Calculated properties

| Crystal | Space group | Case | Method | Remark | Result |
|---|---|---|---|---|---|
| amorphous oxide of Ga and Zn in the atomic ratio 2:1 | - | O atom (neighbours Ga at 1.82 Å (which has 4 O), Ga at 1.94 Å (4 O), Zn at 2.02 Å (5 O); 3.71 Å from the defect) at interstitial H (charge -1; as H on metal; nearest metals Zn at 1.6 Å, Ga at 1.8 Å, Ga at 2.9 Å, Zn at 3.1 Å and Zn at 3.2 Å) | r²SCAN ΔSCF | not checked against measurements; a learned potential made the glass; usually not the lowest form at this charge; without the cell's charged background, about 0.2 eV higher per unit of positive charge | O 1s BE shift vs. mean O BE of the defect-free film -0.62 eV |
| amorphous In-Ga-Zn-O (In:Ga:Zn = 2:1:1) | - | O atom (neighbours Ga at 1.90 Å (which has 3 O), Zn at 1.91 Å (4 O), In at 2.12 Å (5 O); 2.48 Å from the defect) at an O vacancy holding one H (charge -1; as H on metal; the missing O was bonded to 1 In, 1 Ga and 1 Zn; nearest metals Ga at 1.5 Å, In at 1.8 Å, Zn at 2.1 Å, In at 3.6 Å and In at 3.6 Å) | r²SCAN ΔSCF | not checked against measurements; a learned potential made the glass; it may ionize in a larger cell; metals trap two of the electrons, and in HSE06 such forms are almost never as stable as charge +1; without the cell's charged background, about 0.2 eV higher per unit of positive charge | O 1s BE shift vs. mean O BE of the defect-free film -0.65 eV |
| α-cristobalite SiO2(101) with 2.4 OSiMe3 and 2.4 OH per nm² | - | O atom (in a molecule with no bond to the surface; bonded to H and C; donating an H bond to O) of intact adsorbed EtCOOH, coverage 0.61 per nm² | PBEsol ΔSCF on r²SCAN+rVV10 geometries | not checked against measurements; one of several forms of this termination; at best metastable, as a reacted form is lower | core-level O 1s binding-energy shift (relative to O bonded to H and C in gaseous EtCOOH) -1.64 eV |
| amorphous oxide of In and Ga in the atomic ratio 1:5 | - | O atom (of those within 4 Å) whose 1s level changes most at an O vacancy holding one H (charge -1; with two electrons trapped on metals) | r²SCAN ΔSCF | not checked against measurements; a learned potential made the glass; without the cell's charged background, about 0.2 eV higher per unit of positive charge; some sites may ionize in a larger cell; some sites aren't minima in HSE06; some sites include a lasting rearrangement of the glass; most sites are probably less stable than at charge +1 | site-averaged O 1s CLS (29 sites, site BE minus mean O BE in the defect-free film) -0.41 eV; ΔBE(O 1s) relative to the O mean in the defect-free film (min of 29 sites) -1.38 eV; O 1s BE shift vs. the defect-free film's O mean (highest of 29 sites) 0.96 eV; O 1s ⟨ΔEb⟩ over the 12 sites with bonds to 3 Ga (zero at the mean O binding energy of the film without defects) -0.12 eV; site-averaged oxygen 1s core-electron binding energy shift (ΔCEBE) for the 10 sites bonded to 1 indium and 2 gallium atoms, relative to the oxygen mean in the defect-free film -0.60 eV |
| rutile GeO2 | P42/mnm | F on O's site next to Si on Ge's site, charge +1, atom: O with 1 Si at 1.70 Å and 2 Ge at 1.89 Å, 1.7 Å from the defect | PBEsol ΔSCF on r²SCAN geometries | such values missed their lab check | ΔEB(O 1s) relative to the perfect crystal 0.82 eV |
| amorphous Ga-Zn oxide (Ga:Zn = 5:1) | - | O atom (neighbours Ga at 1.82 Å (which has 4 O), Ga at 1.89 Å (5 O), Ga at 1.94 Å (5 O); 3.33 Å from the defect) at interstitial H (charge -1; as H on metal; nearest metals Zn at 1.7 Å, Ga at 1.7 Å, Ga at 2.6 Å, Ga at 2.6 Å and Ga at 3.3 Å) | HSE06 ΔSCF on r²SCAN geometries | not checked against measurements; a learned potential made the glass; usually not the lowest form at this charge; without the cell's charged background, about 0.2 eV higher per unit of positive charge | O 1s BE shift vs. mean O BE of the defect-free film -0.46 eV |
| amorphous Hf0.5Zr0.5O2 on amorphous SiO2 | - | O atom (bonded to 3 Zr at 2.06 to 2.13 Å; 3.1 Å from the defect's centre; 5.5 Å into the amorphous Hf0.5Zr0.5O2 from the interface) at interstitial H (charge -2; spin moment 1 μB; 4.5 Å into the amorphous Hf0.5Zr0.5O2 from the interface) in a stack | PBEsol ΔSCF on HSE06 geometries | atoms' shifts narrowly missed their lab check; one small model of the interface; the mean of any spin-split line; includes a wider rearrangement of the stack | O 1s binding energy shift relative to the average inside the defect-free amorphous Hf0.5Zr0.5O2 -0.46 eV |
| amorphous In-Ga-Zn-O (In:Ga:Zn = 3:2:1) | - | O atom (neighbours Ga at 1.95 Å (which has 3 O), In at 2.14 Å (5 O), In at 2.15 Å (6 O), In at 2.36 Å (6 O); 3.03 Å from the defect) at an O vacancy holding one H (charge +1; as H on metal; the missing O was bonded to 1 In, 1 Ga and 2 Zn; nearest metals Ga at 1.9 Å, Zn at 2.3 Å, In at 2.5 Å, Zn at 2.6 Å and Ga at 3.2 Å) | LAK ΔSCF on r²SCAN geometries | not checked against measurements; a learned potential made the glass; includes a lasting rearrangement of the glass; without the cell's charged background, about 0.2 eV higher per unit of positive charge | O 1s BE shift vs. mean O BE of the defect-free film 0.81 eV |
| amorphous Al2O3 film on amorphous In3GaZn2O8 | - | O atom (bonded to 1 Zn at 1.94 Å, 1 Ga at 1.99 Å and 1 In at 2.19 Å; 3.1 Å from the defect's centre; 2.7 Å into the amorphous In3GaZn2O8 from the interface) at an O vacancy with added N (charge -1; 0.1 Å into the amorphous In3GaZn2O8 from the interface) in a stack | HSE06 ΔSCF | atoms' shifts narrowly missed their lab check; one small model of the interface | defect-induced shift in the O 1s binding energy of the same atom -0.32 eV |
| amorphous Al2O3 film on amorphous SiO2 | - | O atom (bonded to 2 Si at 1.61 to 1.62 Å with an angle of 133°; 5.0 Å from the defect's centre; 1.9 Å into the amorphous SiO2 from the interface) at an O vacancy (charge 0; 3.1 Å into the amorphous SiO2 from the interface) in a stack | r²SCAN ΔSCF on HSE06 geometries | atoms' shifts narrowly missed their lab check; one small model of the interface | defect-induced shift in the O 1s binding energy of the same atom -0.09 eV |
| Al2O3 on Al0.25Ga0.75N(0001) | - | O atom (bonded to 3 Al at 1.78 to 1.90 Å; 2.3 Å from the defect's centre; 3.3 Å into the amorphous Al2O3 from the interface at the N face (000-1) of Al0.25Ga0.75N) at an O vacancy (charge 0; 1.7 Å into the amorphous Al2O3 from the interface at the N face (000-1) of Al0.25Ga0.75N) in a stack | PBEsol ΔSCF on HSE06 geometries | atoms' shifts narrowly missed their lab check; one small model of the interface; the glass has partly ordered; atoms move off their sites; a bond of the stack has broken | defect-induced shift in the O 1s binding energy of the same atom 0.50 eV; initial-state component of the O 1s CLS vs. the same atom in the defect-free cell 0.75 eV; final-state contribution to the O 1s core-level shift relative to the same atom without the defect -0.25 eV |
| clean (110) surface of tungsten | - | O atom (bonded to C and Si, and to 2 W of the surface) of intact adsorbed Si(OEt)4, coverage 0.88 per nm² | r²SCAN ΔSCF on r²SCAN+rVV10 geometries | not checked against measurements; partly dissociated, with a bond stretched by over 18%; at best metastable, as a reacted form is lower | core-level O 1s binding-energy shift (relative to O bonded to C and Si in gaseous Si(OEt)4, after adding the adsorbate-free surface's work function) -0.44 eV; initial-state part of the O 1s shift (relative to O bonded to C and Si in gaseous Si(OEt)4, after adding the adsorbate-free surface's work function) 2.88 eV; final-state (screening) part of the O 1s shift (relative to O bonded to C and Si in gaseous Si(OEt)4, after adding the adsorbate-free surface's work function) -3.32 eV |
| bare C54-TiSi2(001) | - | O atom (bonded to C, and to Si and Ti of the surface; one of 2 alike) of intact adsorbed Mo(CO)6, coverage 0.64 per nm² | RPBE ΔSCF on r²SCAN+rVV10 geometries | not checked against measurements; the thin slab distorts; the surface is metastable, as it has a lower form; at best metastable, as a reacted form is lower | O 1s XPS chemical shift (work function of the adsorbate-free surface added) from O bound to C in gas-phase molybdenum hexacarbonyl -4.26 eV |
| amorphous oxide of In and Zn in the atomic ratio 5:1 | - | O atom (neighbours Zn at 2.06 Å (which has 5 O), In at 2.07 Å (5 O), In at 2.13 Å (5 O), In at 2.52 Å (4 O); 3.06 Å from the defect) at an O vacancy holding one H (charge -1; as H on metal; the missing O was bonded to 4 In; nearest metals In at 1.9 Å, In at 2.0 Å, In at 2.3 Å, In at 2.9 Å and Zn at 3.7 Å) | LAK ΔSCF on r²SCAN geometries | not checked against measurements; a learned potential made the glass; it may ionize in a larger cell; metals trap two of the electrons, and in HSE06 such forms are almost never as stable as charge +1; without the cell's charged background, about 0.2 eV higher per unit of positive charge | O 1s BE shift vs. mean O BE of the defect-free film -0.39 eV |
| β-Ga2O3 | C2/m, monoclinic | gallium vacancy neighboring a titanium-for-gallium substitution (VGa–TiGa), charge -2, on the Ga site with 4 O at 1.84 to 1.87 Å, atom: O with 2 Ga at 1.83 to 1.93 Å and 1 Ti at 1.99 Å, 1.8 Å from the defect | r²SCAN ΔSCF | such values missed their lab check | O 1s core-level shift relative to the same site in the perfect crystal -1.24 eV; O 1s core-level shift with respect to the site-averaged pristine bulk value -1.12 eV; O 1s initial-state CLS vs. the equivalent site in defect-free bulk -1.01 eV; final-state contribution to the O 1s core-level shift relative to the same site in the perfect crystal -0.23 eV |
| SiO2/4H-SiC stack with (0001) and (000-1) interfaces | - | O atom (bonded to 3 Si at 1.82 to 1.90 Å; 2.6 Å from the defect's centre; 0.4 Å into the 4H-SiC from the interface at the C face (000-1) of 4H-SiC) at a Si vacancy (charge +2; 1.4 Å into the 4H-SiC from the interface at the C face (000-1) of 4H-SiC) in a stack | PBEsol ΔSCF on HSE06 geometries | atoms' shifts narrowly missed their lab check; one small model of the interface; atoms move off their sites | defect-induced shift in the O 1s binding energy of the same atom 2.14 eV; initial-state component of the O 1s CLS vs. the same atom in the defect-free cell 2.60 eV; final-state contribution to the O 1s core-level shift relative to the same atom without the defect -0.46 eV |